Crystal & Symmetry & Case & Method & Remark & Result \\
\hline
3C-silicon carbide & - & - & r2SCAN + Boltzmann transport (3- and 4-phonon scattering) & only informally compared with measurements & κ$_{ph}$ at room temperature for monoisotopic material 587 W m-1 K-1 \\
wurtzite aluminum nitride & - & Ge$_{Al}$, q = +1, defect density 1×10²⁰ cm⁻³, without phonon-carrier scattering, orientational average & r2SCAN + T-matrix and Boltzmann transport & this method missed its lab check on dopants that give free carriers & κ$_{L}$ (300 K, defect mass perturbation only) 188 W m-1 K-1 \\
indium gallium zinc oxide & #160 & P$_{Ga}$, ordered cell, defect charge +2, defect density 1e20 cm⁻³, scattering by free carriers not included & HSE06 (partly with r2SCAN force constants) + T-matrix and Boltzmann transport & the same calculation in r2SCAN missed its lab check on dopants that give free carriers; the defect's scattering is probably a little low; the real, disordered material conducts heat much less well & phonon thermal conductivity normal to the c-axis at room temperature 23.1 W m-1 K-1; κ$_{ph}$(300 K) along c 17.7 W m-1 K-1 \\